[PBEsol] ordered Sc₀.₅Al₀.₅N(010) surface (Pna2₁), 3.4 Å film: surface energy = 1.71 J/m²
[PET-OMat-S (machine-learned potential)] TiReSi(101̄0) surface (P6̄2m), 13.7 Å film: surface energy = 2.65 J/m²
[PBEsol] GaAlP2 (P3m1), (11-20) surface, 5.8 Å film: surface energy = 0.90 J/m²
[r2SCAN] BaFe₂Se₃(001) surface (Pnma), 8.9 Å film (remark: not the ground state; doubtful: it includes the strain energy of another functional's geometry): surface energy = 0.70 J/m²
[SevenNet-0 (machine-learned potential)] IrNiCuAl3 (P4mm), (110) surface, 6.3 Å film: surface energy = 1.32 J/m²
[revPBE] Ba₂InBi(110) surface (Amm2), 5.4 Å film (remark: doubtful: it includes the strain energy of another functional's geometry): surface energy = 0.31 J/m²
[MACE-MPA-0 (machine-learned potential)] TaTiRu₂(100) surface (Pmma), 6.6 Å film: surface energy = 2.03 J/m²
[PBEsol] BaLa₂ZrO₆(001) surface (P2₁/c), 12.0 Å film: surface energy = 0.61 J/m²
[PBE+D4] rocksalt KF(001) surface, 16.0 Å film (remark: doubtful: it includes the strain energy of another functional's geometry): surface energy = 0.22 J/m²
[r²SCAN+D3(BJ)] zincblende CuCl(110) surface, 9.4 Å film (remark: doubtful: it includes the strain energy of another functional's geometry): surface energy = 0.21 J/m²
[PBE] Ga₃As₂Sb(010) surface (Imm2), 18.6 Å film (remark: doubtful: it includes the strain energy of another functional's geometry): surface energy = 0.56 J/m²
[PBEsol] Pb₄SnSe₅(112̄0) surface (R3̄m), 6.4 Å film: surface energy = 0.55 J/m²
[PET-OMat-S (machine-learned potential)] PdNiGe₂(100) surface (Pmn2₁), 5.3 Å film: surface energy = 1.04 J/m²
[MEAM (force field)] Pd(111) surface, 4.5 Å film: surface energy = 1.43 J/m²; vs expt.: Pd (fcc, Fm-3m): mean surface energy 2.1 J/m²
[PET-OMat-S (machine-learned potential)] NbPS(001) surface (Immm), 11.9 Å film: surface energy = 1.37 J/m²
[r2SCAN] CsCl-type CsI (Pm-3m), (110) surface, 16.5 Å film (remark: doubtful: it includes the strain energy of another functional's geometry): surface energy = 0.14 J/m²
[PET-OMat-S (machine-learned potential)] Mo₃CrN₄(112̄0) surface (P6̄m2), 7.0 Å film: surface energy = 2.08 J/m²
[r2SCAN] SrMgSe2 (P4/mmm), (110) surface, 11.8 Å film: surface energy = 0.23 J/m²
[PBE] Tl₂WCl₆(111) surface (Fm3̄m), 17.4 Å film: surface energy = 0.04 J/m²
[PBE] D022 TiAl₃(100) surface (I4/mmm), 7.6 Å film (remark: doubtful: it includes the strain energy of another functional's geometry): surface energy = 1.80 J/m²
[PBEsol] ZnSiN2 (P3m1), (11-20) surface, 4.6 Å film (remark: doubtful: it includes the strain energy of another functional's geometry): surface energy = 1.68 J/m²
[r2SCAN] GaAl2Sb3 (P3m1), (11-20) surface, 8.7 Å film: surface energy = 0.61 J/m²
[PBEsol] antifluorite Mg2Sn (Fm-3m), (111) surface, 3.9 Å film (remark: doubtful: it includes the strain energy of another functional's geometry): surface energy = 0.57 J/m²
[PET-MAD-S 1.6 (machine-learned potential)] ordered Ga₀.₅Al₀.₅Sb(010) surface (Cm), 5.6 Å film: surface energy = 0.26 J/m²
[PBEsol] TiTaGeSi₃(100) surface (C2), 8.4 Å film: surface energy = 2.05 J/m²
[LDA] Ga₃Al₂P₂As₃(100) surface (Imm2), 4.0 Å film (remark: doubtful: it includes the strain energy of another functional's geometry): surface energy = 0.77 J/m²
[PBEsol] β-Sn (I41/amd), (100) surface, 17.3 Å film (remark: doubtful: it includes the strain energy of another functional's geometry): surface energy = 0.51 J/m²; vs expt.: Sn (I41/amd): mean surface energy 0.68 J/m² (polycrystal)
[MACE-MPA-0 (machine-learned potential)] monoclinic CoGe (C2/m), (100) surface, 5.7 Å film: surface energy = 1.69 J/m²
[r²SCAN+D4] ordered Mg₀.₅Cd₀.₅S(112̄0) surface (P3m1), 6.0 Å film: surface energy = 0.64 J/m²
[optB88-vdW] Au₅CuSn₆(101̄0) surface (P3̄m1), 11.4 Å film (remark: doubtful: it includes the strain energy of another functional's geometry): surface energy = 0.87 J/m²
[PBE] ScGaO3 (C2/m), (100) surface, 19.0 Å film: surface energy = 0.51 J/m²
[PBEsol] TaNbC2 (P-6m2), (11-20) surface, 6.1 Å film: surface energy = 2.77 J/m²